zinc-blende gallium(III) phosphide, yttrium on the gallium site (Y_Ga), charge 0, atom: P with 3 Ga at 2.34 Å and 1 Y at 2.63 Å, 2.6 Å from the defect | r2SCAN ΔSCF (remark: such values missed their lab check, which had only other elements; one k-point can split like atoms by about 0.3 eV) | P 2p binding energy shift with respect to the pristine bulk -0.51 eV | P 2p BE shift due to initial-state effects, relative to the perfect lattice -0.62 eV | final-state relaxation contribution to the P 2p BE shift from the perfect-lattice value 0.11 eV